{"compound": "the gas-phase reaction Al(CH3CH(CH3)O)(CH3)2 + Si(OH)(NH2)3 → Al(CH3CH(CH3)O)(OSi(NH2)3)(CH3) + CH4", "system": "second reactant: a molecular model of a silanol on nitride; surface modeled: silicon nitride", "method": "ωB97X-D3(BJ)", "length of the newly formed H–C bond in the second product [angstrom]": 1.10, "BO_Mayer(H–C) of the new bond in product 2": 1.00}
{"compound": "amorphous SiO2 with 4.1 OH per 100 Å² of surface", "system": "(2,4-dimethylpentadienyl)(ethylcyclopentadienyl)ruthenium adsorbed on a full inhibitor layer of acetic acid (bound by AcOH + OH* → C2H3O2* + H2O; 3.4 per nm²), less one molecule per cell,, 1.45 nm² surface unit cell", "method": "transition-state theory on r2SCAN+rVV10", "remark": "not checked against measurements; one patch of a glass that a learned potential made; the slab has a lower form; with estimated vibrations", "k_B T² d ln k_des/dT for molecular desorption at 250 °C [eV]": 0.66, "base-10 logarithm of the Arrhenius A factor for non-dissociative desorption in s⁻¹ at 250 °C": 18.9, "150 °C rate constant for desorption as the intact molecule, as log10(k/s⁻¹)": 11.1, "250 °C rate constant for desorption as the intact molecule, as log10(k/s⁻¹)": 12.6}
{"compound": "TaSi2", "space_group": "P6222, #180", "system": "silicon-site lithium (Li(Si))", "method": "r2SCAN", "remark": "not checked against measurements", "heat of solution of lithium (references: bulk Li and bulk Si) [eV]": 0.82}
{"compound": "the aqueous cleavage of the Ge-Si bond of GeH2(OH)-SiH3 (a cluster model of SiGe) by OH⁻", "system": "3 further explicit waters, etchant at 1 mol/L, associative path", "method": "PBE0-D3(BJ)/SMD//B3LYP-D4", "remark": "this method missed its lab check; ωB97M-V's barriers for Ge and SiGe are far above those from measured etch rates", "activation free energy at 25 °C (largest rise from the reactants or any earlier minimum) [kJ/mol]": 90.6, "per-bond log10 TST rate (rate in s⁻¹) for 1 M etchant at T = 25 °C": -3.1}
{"compound": "low-density amorphous structure of InGaZnO4 at 4.75 grams per cubic centimetre", "system": "O atom (bonded to 1 In, 1 Ga and 1 Zn at 1.86 to 2.08 Å), quenched sample no. 8, free of defects", "method": "LAK on r2SCAN geometries", "remark": "such values missed their lab check; a learned potential made the glass", "electric quadrupole coupling constant C_Q of the O-17 nucleus [MHz]": 5.58}
{"compound": "TiAlN2", "space_group": "I41/amd, #141", "system": "one F atom captured by the Al monovacancy", "method": "r2SCAN", "remark": "not checked against measurements; the lone vacancy reconstructs, with one Ti atom moved from its own site to a site of Al", "log10 of the vacancy concentration per host atom required to trap 50% of the F at 100 °C": -18.3, "log10 of the vacancy concentration per host atom required to trap 50% of the F at 400 °C": -10.2, "log10 of the vacancy concentration per host atom required to trap 50% of the F at 800 °C": -6.4}
{"compound": "gas-phase reaction C2H⁻ → C2 + H⁻", "system": "parent molecule: ethynyl radical", "method": "ωB97M-V//ωB97X-D3(BJ)", "remark": "not checked against measurements", "dissociation energy D_0 [eV]": 7.34}
{"compound": "clean Ru(0001)", "system": "reaction Ru(tmm)(CO)3 → C7H5O3Ru* + H* (by C-H scission; Ru(tmm)(CO)3 = tricarbonyl(trimethylenemethane)ruthenium) at a full inhibitor layer of benzaldehyde (bound by benzaldehyde → C7H5O* + ½ H2; 2.5 per nm²), less one molecule per cell,, 1.57 nm² surface unit cell", "method": "r2SCAN+rVV10", "remark": "not checked against measurements", "E_TS − E(separated reactants) [eV]": -0.33, "E_a from the adsorbed state [eV]": 0.48, "increase in TS energy caused by the inhibitor, relative to the uninhibited surface, each at its best site [eV]": 3.30, "final-state energy with products adsorbed, relative to reactants at infinite separation [eV]": -0.81}
{"compound": "FeSi-type RuSi", "system": "molybdenum interstitial (Mo(i))", "method": "HSE06", "remark": "an unsure finite-size correction; a lower state may be missing; spin-orbit coupling matters here, and is left out; less sure for a partly filled d or f shell; a level near a band edge may be too shallow; a charge may not be stable; this method missed its lab check", "(+3/+2) charge transition level above the VBM [eV]": 0.03, "(+3/+2) charge transition level below the CBM [eV]": 0.73}
{"compound": "amorphous indium gallium zinc oxide with an atomic ratio of In:Ga:Zn = 1:3:2", "system": "Ga atom (bonded to 4 O; 3.45 Å from the defect) at interstitial H (charge -1; as a hydroxyl; nearest metals Zn at 2.4 Å, Zn at 2.5 Å, Ga at 2.5 Å, Zn at 2.8 Å and In at 3.1 Å)", "method": "r2SCAN", "remark": "not checked against measurements; a learned potential made the glass; metals trap two of the electrons, and in HSE06 such forms are almost never as stable as charge +1; includes a lasting rearrangement of the glass; without the cell's charged background, about 0.2 eV higher per unit of positive charge; with the core hole its sign may differ", "initial-state contribution to the Ga 1s binding energy shift from the average over Ga atoms in the defect-free film [eV]": -0.15, "ΔE_B(Ga 1s, initial state) with respect to the same site in the defect-free cell [eV]": -0.09}
{"compound": "rearranged variant of OH/a-Al2O3 after 1.8 Cl-for-OH substitutions per nm²", "system": "reaction OH(surface) + HCl(g) → Cl(surface) + H2O(g), surface unit cell of 1.11 nm²", "method": "rev-vdW-DF2//r2SCAN+rVV10", "remark": "not checked against measurements; a rebuilt layer, which a real surface needn't reach; one patch of a glass that a learned potential made", "avg. reaction energy, zero to current coverage [eV]": -0.07, "average ΔE of reaction over the coverage range from 0.9 per nm² to the present coverage [eV]": 0.20}
{"compound": "cubic In2O3", "system": "vacancy-fluorine pair (v(In)–F(O)), charge -1, spin 1/2, on the In site with 6 O at a mean 2.19 Å, about C1 symmetry, nucleus: F with 3 In at 2.21 to 2.31 Å, part of the defect, 4.61 Å from the atom with the most spin", "method": "r2SCAN on HSE06 geometries", "remark": "this charge is never the stable one; in a test radical the isotropic part was over 25% off the all-electron value", "Fermi contact hyperfine constant for ¹⁹F [MHz]": -0.44, "¹⁹F dipolar hyperfine coupling T (A∥ = A_iso + 2T) [MHz]": 0.71}
{"compound": "monoclinic HfO2", "space_group": "P21/c, #14", "system": "cobalt interstitial (Co(i)), charge +2, spin 1/2, about Ci symmetry, nucleus: Co with 4 O at 1.87 to 1.89 Å and 2 Hf at 2.53 Å, part of the defect and with the most spin", "method": "DD-PBE0 on HSE06 geometries", "remark": "not checked against measurements", "⁵⁹Co NQCC [MHz]": 68.8}
{"compound": "β-Si3N4", "space_group": "P63/m", "system": "interstitial Pt, charge +1, spin 1/2, about Ci symmetry, nucleus: Si with 4 N at 1.71 to 1.77 Å, 2.84 Å from the atom with the most spin, mean of 2 alike", "method": "r2SCAN on HSE06 geometries", "site spin magnetisation (Voronoi-cell integration) [electrons]": -0.001}
{"compound": "CH2NH* → CHNH* + H* on the Sc/Si-terminated ScSi(010) surface (lattice constants c < a < b)", "method": "rev-vdW-DF2", "stretched C-H bond length in the TS geometry (bond breaking) [angstrom]": 1.80, "rigid-slab imaginary frequency at the first-order saddle point, given as a positive number [1/cm]": 712, "q_ads(TS), net Bader charge [e]": -1.22, "zero-point energy correction to the forward activation energy [eV]": -0.14}
{"compound": "gas-phase ion-pair dissociation e⁻ + GaHI2 → GaI2⁺ + H⁻ + e⁻", "method": "PBE0-D3(BJ)//ωB97X-D3(BJ)", "remark": "not checked against measurements", "thermochemical threshold E_th(0 K) [eV]": 9.74}